Simulation summary

1. substitutional Mg at the Ir site 0.8 Å below the Si-terminated IrSi(011) surface, axes b < a < c, Mg relaxes off the site: rev-vdW-DF2 height h of Mg above the top atoms of the bare surface 0.21 Å, off-site displacement of Mg 1.09 Å, nearest-neighbor Mg–Si distance 2.62 Å, nearest-neighbor Mg–Ir distance 2.69 Å, Bader charge on Mg 1.48 e, largest host-lattice atomic displacement u_max 0.47 Å
2. Mg replacing one Ni atom in the topmost atomic layer of the Ni-terminated (100) surface of δ-Ni2Si, axes b < a < c: rev-vdW-DF2 (remark: run without spin, though it may be magnetic) height h of Mg above the top atoms of the bare surface 0.56 Å, off-site displacement of Mg 0.57 Å, nearest-neighbor Mg–Si distance 2.65 Å, nearest-neighbor Mg–Ni distance 2.73 Å, Bader charge on Mg 1.34 e, largest host-lattice atomic displacement u_max 0.27 Å